First-principles data

We ran GGA-PBE on Al2N3Sc [Cm] (cell parameters taken from GaAl2N3) (remark: doubtful) and found that its hole effective mass m_h* harmonically averaged over directions is 4.325 m0.
When an ultrathin sheet of BiGeSbTe4 is calculated with GLLB-SC, the hole effective mass m_h* harmonically averaged over directions is 0.600 m0.
When tetragonal perovskite lead titanium oxide (+3% uniaxial deformation along [001], cell otherwise fixed) is calculated with GLLB-SC, the hole effective mass m_h* harmonically averaged over directions is 0.640 m0.
We ran GGA-PBEsol on ordered ZnS0.8Se0.2 [R3m] and found that its hole effective mass m_h* harmonically averaged over directions is 0.389 m0.
We ran GGA-PBEsol on ordered Ge0.5Si2.5N4 [I-4] (biaxially strained by +1.6% in the (001) plane) (remark: doubtful) and found that its hole effective mass m_h* harmonically averaged over directions is 1.323 m0.
We ran rev-vdW-DF2 on As2LuPZn3 [P-6m2] (+1% uniaxial deformation along [0001], cell otherwise fixed) and found that its hole effective mass m_h* harmonically averaged over directions is 0.111 m0, its elastic strain energy is 1.112 meV atom⁻¹ and its axial stress under uniaxial loading (tensile positive) is 1.370 GPa.
We ran PBE+D3(BJ) on Cs2NaAuCl6 [I4/mmm] (+2.4% biaxial strain in the (110) plane) (remark: doubtful) and found that its hole effective mass m_h* harmonically averaged over directions is 2.177 m0.
We ran r²SCAN on Al2PAs [Pm] and found that its hole effective mass m_h* harmonically averaged over directions is 0.310 m0.